Calculated properties

DFT-r2SCAN gives InAuZrTe3 (Cmcm) an atomic volume of 29 Å³ per atom.
MACE-MPA-0 (machine-learned potential) predicts that Zr4TiZn (No. 65) has an atomic volume of 21 Å³ per atom.
DFT-HSE06 predicts that La2In(001) surface (No. 62) (slab thickness = 4.9 Å) has a theoretical energy gap of 0.0 eV.
DFT-PBEsol gives Mg2TiAu3(110) surface (No. 123) (slab thickness = 6.7 Å) a near-Fermi-level density of states (DOS, window half-width ≈ 0.2 eV) of 0.692 states/eV per atom and a largest local magnetic moment (spin contribution) of 0.291 Bohr magnetons.
r2SCAN+SOC predicts that the (111) surface of Ir3Rh (Pm-3m) (8.8 Å film) has a vacuum work function of 5.4 eV.
DFT-PBEsol predicts that Fe3N2(001) surface (No. 62) (slab thickness = 22.0 Å) has a vacuum work function of 5.0 eV.
DFT-r2SCAN predicts that Sr2Pb4TeSe5 (No. 12) has an atomic volume of 31 Å³ per atom.
SG4 gives neutral interstitial tellurium in TiSn3S4Te4 (No. 12) (36-atom simulation cell) a near-Fermi-level density of states (DOS, window half-width ≈ 0.4 eV) of 0.427 states/eV per atom.
r2SCAN+SOC predicts that SrZn2F6(010) surface (No. 12) (slab thickness = 6.0 Å) has a conduction band minimum below the vacuum level of 2.2 eV.
r2SCAN+rVV10 gives a sheet of Hf2S3Te (Pm) (1 layer) a conduction band minimum below the vacuum level of 4.9 eV.
r2SCAN+SOC gives Ba2TiSnO6 (No. 225) an excess enthalpy over a mechanical mixture of P4mm BaTiO3 and P4mm BaSnO3 of -3.868 meV per atom.
r2SCAN-L predicts that Ti substituting for Ta (site 1 of 2) in Ta4AlB10 (P6/mmm) (25% Ti) has a near-Fermi-level density of states (DOS, window half-width ≈ 0.4 eV) of 0.220 states/eV per atom.
DFT-r2SCAN predicts that a neutral gallium-on-lanthanum antisite (14-fold site) in La5Ga2Sn (No. 140) (32-atom simulation cell) has a near-Fermi-level density of states (DOS, window half-width ≈ 0.4 eV) of 0.935 states/eV per atom.
mBEEF gives Cs3RbBr4F4 (No. 38) (remark: doubtful) a mh* (harmonic average over directions) of 3.269 m_e.
DFT-HSE06 gives chromium on the indium site in chalcopyrite CuInS2 (1 of 8 replaced) a ΔE_sub of 0.6 eV.
r2SCAN+SOC gives Mg3Y3Au2Cu (No. 189) a near-Fermi-level density of states (DOS, window half-width ≈ 0.2 eV) of 0.692 states/eV per atom.